Computed values

Within r2SCAN+rVV10, anosovite-type tantalum(V) nitride is found to have a cohesive energy of 7.44 eV per atom.
famatinite-type Cu3SbSe4 was studied in r2SCAN+rVV10, where its cohesive energy equals 3.47 eV per atom.
ε-FeSi [P213] was studied in r²SCAN, where its cohesive energy equals 4.94 eV per atom.
When Tl2Te (C2/c) is measured, the cohesive energy is 2.22 eV per atom (heats of formation). Within r2SCAN+rVV10, dithallium telluride (Tl2Te) [C2/c] is found to have a cohesive energy of 2.75 eV per atom.
When NiS (R3m) is measured, the cohesive energy is 4.12 eV per atom (millerite). Within r2SCAN+rVV10, rhombohedral nickel monosulfide is found to have a cohesive energy of 4.47 eV per atom.
Within r²SCAN, PdGa [P213] is found to have a cohesive energy of 4.13 eV per atom.
Within r²SCAN, cubic Cs2KMnF6 is found to have a cohesive energy of 4.11 eV per atom.
Within r²SCAN, TlCr5Se8 [C2/m] is found to have a cohesive energy of 3.66 eV per atom.